Simulation summary

Ti2NbRh3 [P4/mmm]
functional: DFT (PBEsol)
lowest q = 0 optical phonon frequency ν_opt (minus sign if imaginary): 86.35 1/cm

trigonal BaSrCu2Si2 [P-3m1]
functional: DFT (PBEsol)
lowest q = 0 optical phonon frequency ν_opt (minus sign if imaginary): 69.60 1/cm

Sr3As2 [Immm]
functional: PET-OMAD-S (machine-learned potential)
lowest q = 0 optical phonon frequency ν_opt (minus sign if imaginary): 69.63 1/cm

BaPdZn2 [R3m]
functional: DFT (PBEsol)
lowest q = 0 optical phonon frequency ν_opt (minus sign if imaginary): 48.95 1/cm

tetragonal Ti2TaSn [P4/mmm]
functional: DFT (PBEsol)
lowest q = 0 optical phonon frequency ν_opt (minus sign if imaginary): 129.4 1/cm

orthorhombic Sc5AsSe4 [Immm]
functional: DFT (PBEsol)
lowest q = 0 optical phonon frequency ν_opt (minus sign if imaginary): 70.65 1/cm

orthorhombic SrY3In2 [Pmc21]
functional: DFT (PBEsol)
lowest q = 0 optical phonon frequency ν_opt (minus sign if imaginary): 21.81 1/cm

tetragonal CrMn2Ga [P4/mmm]
functional: DFT (PBEsol)
remark: doubtful
lowest q = 0 optical phonon frequency ν_opt (minus sign if imaginary): 50.80 1/cm

orthorhombic Au4ZnGe [Fddd]
functional: PET-OMat-S (machine-learned potential)
remark: doubtful: it relaxed to a cell whose proportions differ from the given one's by over 8%
lowest q = 0 optical phonon frequency ν_opt (minus sign if imaginary): 26.92 1/cm

LaPd7As2 [I4/mmm]
functional: MACE-MPA-0 (machine-learned potential)
lowest q = 0 optical phonon frequency ν_opt (minus sign if imaginary): 49.69 1/cm

monoclinic lanthanum disilicate [C2/m]
functional: DFT (PBEsol)
lowest q = 0 optical phonon frequency ν_opt (minus sign if imaginary): 49.49 1/cm

monoclinic Li2MnTeO6 [C2]
functional: SevenNet-0+D3(BJ) (machine-learned potential)
lowest q = 0 optical phonon frequency ν_opt (minus sign if imaginary): 33.31 1/cm

Ti3WIr2 [P4/mmm]
functional: PET-OMat-S (machine-learned potential)
lowest q = 0 optical phonon frequency ν_opt (minus sign if imaginary): 88.16 1/cm

orthorhombic Sc2SbSe [Pnma]
functional: DFT (PBEsol)
lowest q = 0 optical phonon frequency ν_opt (minus sign if imaginary): 67.33 1/cm

hexagonal VNi3 [P63/mmc]
functional: DFT (PBEsol)
lowest q = 0 optical phonon frequency ν_opt (minus sign if imaginary): 148.0 1/cm

rhombohedral MgRh2Bi4 [R-3m]
functional: DFT (PBEsol)
lowest q = 0 optical phonon frequency ν_opt (minus sign if imaginary): 48.99 1/cm